Simulation summary

At the DFT (PBEsol) level, tetragonal CoNiSi4 (P4/mmm, tetragonal) shows a lattice constant a of 3.774 Å and a lattice constant c of 5.324 Å.

According to r2SCAN+D3(BJ), a neutral Pb vacancy in MgPbO2 (P4mm) (32-atom cell, from the pure elements) (remark: doubtful: it includes the strain energy of another functional's geometry) has a formation energy of 3.34 eV.

At the HSE06@PBE level, an ultrathin sheet of rhombohedral BiAsSeTe2 (R3m, rhombohedral) (thickness of 3 layers) (remark: doubtful) shows an ionization energy of 4.98 eV.

According to DFT (LDA), a fcc Co(111) slab (film 18.0 angstroms in thickness) has a work function of 5.22 eV. Measurements on Co (fcc, Fm-3m) find a work function of 5 eV.

According to DFT (PBE), a neutral Au vacancy (next to 9 Au and 3 Sn) in zeta′-Au5Sn (24-atom supercell, Au-rich conditions) has a formation energy of 0.20 eV.

According to DFT (r2SCAN), Fe at the Ti position (site 2 of 2) in orthorhombic La2Ti2O7 (Cmc21, orthorhombic) (1-in-8 replacement) has a net spin moment of the cell of 4 μB and a largest spin moment on one atom of 2.989 μB.

According to DFT (PBEsol), In at the Cu position in tetragonal Ba2LaCu2TaO8 (P4/mmm, tetragonal) (1-in-4 replacement) has a lattice constant a of 4.012 Å, a lattice constant c of 11.93 Å, a mean distance from the doped site to its 4 nearest neighbours of 2.081 Å and a change in volume per atom of 2.986 %.

According to PBE+D3(BJ), an ultrathin sheet of monoclinic VNbS4 (Pm, monoclinic) (thickness of 2 layers) has a cleavage energy of 0.59 J/m2.

According to AM05, a tetragonal TiTaRu2(110) slab (P4/mmm, tetragonal) (film 4.3 angstroms in thickness) (remark: doubtful: it includes the strain energy of another functional's geometry) has a surface energy of 2.61 J/m2.

According to DFT (PBEsol), rhombohedral BaSrTi2O6 (R3m, rhombohedral) has a formation energy of -3.27 eV/atom.

At the vdW-DF-cx level, CrTiHfN3 (Imm2) shows a density of states within about 0.2 eV of the Fermi level of 0.363 states/eV per atom, a spin polarisation near the Fermi level of -19.88 % and a largest spin moment on one atom of 2.298 μB.

According to hybrid DFT (HSE06), a cubic AlSb(110) slab (F-43m, cubic) (film 10.9 angstroms in thickness) has an ionization energy of 5.28 eV. As measured, it has an ionisation energy of 5.22 eV (single crystal, (110) face, 2e+17 carriers per cm³, 300 K, p-type, photoemission threshold).

At the MACE-MPA-0 (machine-learned potential) level, a neutral Ca vacancy in calcite CaCO3 (supercell size: 40 atoms, reference: pure elements) shows a formation energy of 8.81 eV.

At the DFT (PBE) level, a rhombohedral Ga4AlSb5(11-20) slab (R3m, rhombohedral) (film 4.4 angstroms in thickness) shows an electron affinity of 3.87 eV.

At the DFT (LDA) level, Bi at the Se position (site 2 of 2) in monoclinic KSbSe2 (P2/c, monoclinic) (1-in-16 replacement) (remark: doubtful: it includes the strain energy of another functional's geometry) shows a substitution energy of 2.06 eV.

According to DFT (PBEsol), Al at the Ge position in orthorhombic GeSnO4 (Cmmm, orthorhombic) (1-in-4 replacement) (remark: doubtful) has a substitution energy of -1.73 eV.